Simulation summary

rhombohedral RbBaSrO6I in R3, constrained to the CsBaSrO6I lattice; PBEsol; average nearest-neighbor distance ⟨d_NN⟩: 2.121 Å; mean distance between the rubidium site and the 9 closest atoms: 3.046 Å
cubic TiIrAgCu in F-43m, constrained to the TiIrPdCu lattice; r²SCAN; average nearest-neighbor distance ⟨d_NN⟩: 2.627 Å; mean distance between the silver site and the 8 closest atoms: 2.627 Å
orthorhombic TaV2W2Mo in Amm2, constrained to the TaNb2W2Mo lattice; r²SCAN; average nearest-neighbor distance ⟨d_NN⟩: 2.744 Å; average distance from the V site to its first coordination shell: 2.893 Å
monoclinic MgSiO3 in C2/m, (001) in-plane biaxial strain of +2.4%, no out-of-plane cell relaxation; r²SCAN; average nearest-neighbor distance ⟨d_NN⟩: 1.708 Å; shortest O–X distance (X in the first shell): 1.598 Å; maximum distance from O to its first-shell neighbors: 1.717 Å
trigonal Ba3GeSn2O9 in P-3m1, constrained to the Ba3PbSn2O9 lattice; r²SCAN; average nearest-neighbor distance ⟨d_NN⟩: 2.227 Å; mean distance between the germanium site and the 6 closest atoms: 2.005 Å
CsSrBiBr6 in P312, +1.6% biaxial strain in the (11-20) plane, other dimensions held; r²SCAN; average nearest-neighbor distance ⟨d_NN⟩: 2.997 Å; shortest Sr–X distance (X in the first shell): 3.065 Å; maximum distance from Sr to its first-shell neighbors: 3.068 Å
Ca2Rh3Cd in R-3m, on the lattice of Ca2Rh3Zn; r²SCAN; average nearest-neighbor distance ⟨d_NN⟩: 2.743 Å; mean distance between the cadmium site and the 6 closest atoms: 2.597 Å
orthorhombic Ca2CdAsSb in Cmc21, constrained to the Ca2MgAsSb lattice; r²SCAN; average nearest-neighbor distance ⟨d_NN⟩: 2.844 Å; mean distance between the cadmium site and the 4 closest atoms: 2.811 Å
tetragonal Ti4PtLi in P4/mmm, (110) in-plane biaxial strain of -2.4%, no out-of-plane cell relaxation; r²SCAN; average nearest-neighbor distance ⟨d_NN⟩: 2.720 Å; shortest Ti–X distance (X in the first shell): 2.682 Å; maximum distance from Ti to its first-shell neighbors: 3.390 Å
BaV2O6 in Pbam, on the lattice of BaNb2O6; HSE06; average nearest-neighbor distance ⟨d_NN⟩: 1.846 Å; mean distance between the vanadium site and the 6 closest atoms: 2.006 Å
LaCu2Ag3 in P6/mmm, on the lattice of LaPt2Ag3; r²SCAN; average nearest-neighbor distance ⟨d_NN⟩: 2.822 Å; mean distance between the copper site and the 12 closest atoms: 2.976 Å
α-cristobalite SiO2 in P41212, +3% uniaxial strain along [001], other dimensions held; HSE06; average nearest-neighbor distance ⟨d_NN⟩: 1.608 Å; shortest O–X distance (X in the first shell): 1.608 Å; maximum distance from O to its first-shell neighbors: 1.609 Å
Mg4ZnS5 in R3m, on the lattice of Mg4ZnSe5; r²SCAN; average nearest-neighbor distance ⟨d_NN⟩: 2.528 Å; mean distance between the sulfur site and the 4 closest atoms: 2.551 Å
hexagonal GeSb4Te7, +1.5% [11-20] uniaxial strain, lateral dimensions fixed; r2SCAN+rVV10; average nearest-neighbor distance ⟨d_NN⟩: 3.006 Å; shortest Sb–X distance (X in the first shell): 2.991 Å; maximum distance from Sb to its first-shell neighbors: 3.187 Å
rhombohedral Ca2AuO2Br in R-3m, (0001) in-plane biaxial strain of -4.5%, no out-of-plane cell relaxation; r²SCAN; average nearest-neighbor distance ⟨d_NN⟩: 2.228 Å; shortest O–X distance (X in the first shell): 2.001 Å; maximum distance from O to its first-shell neighbors: 2.180 Å
SrAu2MgSn in I-4m2, on the lattice of SrAu2ZnSn; r²SCAN; average nearest-neighbor distance ⟨d_NN⟩: 2.855 Å; mean distance between the magnesium site and the 4 closest atoms: 2.727 Å
tetragonal TiSi in P4/mmm, constrained to the TiAl lattice; r²SCAN; average nearest-neighbor distance ⟨d_NN⟩: 2.814 Å; mean distance between the silicon site and the 12 closest atoms: 2.832 Å
tetragonal ErFe2Si2 in I4/mmm, (001) in-plane biaxial strain of +2%, no out-of-plane cell relaxation; PBEsol; average nearest-neighbor distance ⟨d_NN⟩: 2.427 Å; shortest Fe–X distance (X in the first shell): 2.263 Å; maximum distance from Fe to its first-shell neighbors: 2.263 Å
rhombohedral Sr2PtPd3 in R-3m, (10-10) in-plane biaxial strain of +1.6%, no out-of-plane cell relaxation; r²SCAN; average nearest-neighbor distance ⟨d_NN⟩: 2.944 Å; shortest Sr–X distance (X in the first shell): 3.249 Å; maximum distance from Sr to its first-shell neighbors: 3.460 Å
tetragonal BaRhCoP2 in I-4m2, constrained to the BaRhCoAs2 lattice; r²SCAN; average nearest-neighbor distance ⟨d_NN⟩: 2.537 Å; mean distance between the phosphorus site and the 4 closest atoms: 2.299 Å
monoclinic Sr2Zn2In2Al3Ga in C2, constrained to the Sr2Zn2In2Cd3Ga lattice; r²SCAN; average nearest-neighbor distance ⟨d_NN⟩: 2.850 Å; average distance from the Al site to its first coordination shell: 2.881 Å
CdGa2Te4 in R-3m, on the lattice of MgGa2Te4; r2SCAN+D3(BJ); average nearest-neighbor distance ⟨d_NN⟩: 2.629 Å; mean distance between the cadmium site and the 6 closest atoms: 2.913 Å
trigonal Ti6C in P-31m, constrained to the Ti6N lattice; r²SCAN; average nearest-neighbor distance ⟨d_NN⟩: 2.090 Å; mean distance between the carbon site and the 6 closest atoms: 2.090 Å
monoclinic AlIn3S2Se4 in Cm, constrained to the AlGa3S2Se4 lattice; HSE06 (remark: doubtful: two programs disagree under PBEsol); average nearest-neighbor distance ⟨d_NN⟩: 2.369 Å
monoclinic Hg2Zn4TeSSe4 in C2, shear strain of +3.6% between the [100] and [010] directions; HSE06; average nearest-neighbor distance ⟨d_NN⟩: 2.479 Å; shortest S–X distance (X in the first shell): 2.346 Å; maximum distance from S to its first-shell neighbors: 2.616 Å
chalcostibite CuSbS2 in Pnma, -2.4% biaxial strain in the (001) plane, other dimensions held; HSE06; average nearest-neighbor distance ⟨d_NN⟩: 2.329 Å; shortest Cu–X distance (X in the first shell): 2.290 Å; maximum distance from Cu to its first-shell neighbors: 2.312 Å
cubic Zn3Ge in Pm-3m, constrained to the Cu3Ge lattice; r²SCAN; average nearest-neighbor distance ⟨d_NN⟩: 2.596 Å; mean distance between the zinc site and the 12 closest atoms: 2.596 Å
tetragonal SnC in P42/mnm, +1% [001] uniaxial strain, lateral dimensions fixed; r²SCAN; average nearest-neighbor distance ⟨d_NN⟩: 2.168 Å; shortest C–X distance (X in the first shell): 2.168 Å; maximum distance from C to its first-shell neighbors: 2.220 Å
tetragonal MgSc2SiN4 in I-42m, constrained to the MgGa2SiN4 lattice; r²SCAN; average nearest-neighbor distance ⟨d_NN⟩: 1.822 Å; mean distance between the scandium site and the 4 closest atoms: 1.999 Å
anti-K2NiF4-type Ca4Bi2O, shear strain of +4.5% between the [001] and [110] directions; HSE06; average nearest-neighbor distance ⟨d_NN⟩: 2.717 Å; shortest Ca–X distance (X in the first shell): 2.369 Å; maximum distance from Ca to its first-shell neighbors: 2.702 Å
trigonal TeAsBr in P3m1, constrained to the TeAsCl lattice; HSE06+D3; average nearest-neighbor distance ⟨d_NN⟩: 2.774 Å; mean distance between the bromine site and the 3 closest atoms: 2.856 Å
tetragonal CuInSiSe4 in I-4, constrained to the CuGaSiSe4 lattice; r²SCAN; average nearest-neighbor distance ⟨d_NN⟩: 2.331 Å; mean distance between the indium site and the 4 closest atoms: 2.573 Å